At the r²SCAN level, a (0001)-oriented hexagonal BeNaSb surface (space group P6₃/mmc) shows an E_vac − E_VBM of 2.22 eV. At the r²SCAN level, tetragonal Ga₂O₆Sr₃ (space group I4/mmm) shows a single-particle level of the hole polaron measured from the VBM of 0.86 eV, a hole self-trapping energy of 0.25 eV and a depth of the self-trapped hole level on O of 0.86 eV. According to r²SCAN, a dilute Ag impurity in rhombohedral C₂TaV₂ (space group R3̄m) has a solution energy of Ag of 3.03 eV, an enthalpy of dissolution per Ag atom at saturation of 3.03 eV and a ΔV per Ag atom of 12.0 Å3. At the r²SCAN level, triclinic FLa₃Mo₄O₁₆ (space group P1̄) shows a bulk modulus B of 64 GPa.